First-principles data

When hexagonal Zr₇Rh₃ (space group #186) is calculated with r2SCAN, the interband imaginary permittivity ε″ at 0.5 eV is 107, the interband imaginary permittivity ε″ at 0.75 eV is 76, the interband imaginary permittivity ε″ at 1 eV is 50, the interband imaginary permittivity ε″ at 1.25 eV is 37, the interband imaginary permittivity ε″ at 1.5 eV is 34 and the interband imaginary permittivity ε″ at 2 eV is 22.
When triclinic Li₂Sn₃(P₂O₇)₂ (space group #2) is calculated with r2SCAN, the mean atomic volume is 14 Å³ per atom.
When orthorhombic Mn₂AlSi (space group #47) is calculated with r2SCAN, the principal EFG component Vzz at the Mn site is 4.25 ×10²¹ V/m², the EFG asymmetry parameter η at the Mn site is 0.50, the absolute value of the nuclear quadrupole coupling constant of manganese is 33.9 MHz, the highest NQR transition frequency for Mn is 9.73 MHz, the principal EFG component Vzz at the Al site is 2.05 ×10²¹ V/m² and the EFG asymmetry parameter η at the Al site is 0.43.
We ran r2SCAN on hexagonal YIr₆Ge₃Si (space group #187) and found that its 4p orbital population per Ge atom (occupied states) is 2.8, its DOS-weighted average of E − EF over occupied Ge 4p states is -4.67 eV, its 3p orbital population per Si atom (occupied states) is 2.8 and its DOS-weighted average of E − EF over occupied Si 3p states is -5.67 eV.
When monoclinic Ag₂NiF₈ (space group #14) is calculated with HSE06, the theoretical Eg is 2.3 eV.
We ran r2SCAN on cubic Na₃AlP₃O₉N (space group #198) and found that its elastic tensor component C11 is 98.5 GPa, its elastic tensor component C12 is 47.6 GPa and its elastic tensor component C44 is 52.7 GPa.
When tetragonal La₂Pt₄Al₃Sn (space group #115) is calculated with r2SCAN, the interband imaginary permittivity ε″ at 3 eV is 6.6 and the interband imaginary permittivity ε″ at 5 eV is 7.6.
When LaMnSi2 (space group Cmcm) is calculated with r2SCAN, the average QTAIM atomic volume of La is 21.7 Å3, the average QTAIM atomic volume of Mn is 14.3 Å3 and the average QTAIM atomic volume of Si is 21.2 Å3.